First-principles data

crystal, space group, method, remark, top zone-centre optical mode [1/cm]
TiMnCo2, P4/mmm, DFT-PBEsol, without LO-TO splitting, 304
ordered NbMo₀.₅W₀.₅S₄, Pmm2, rVV10, without LO-TO splitting, 397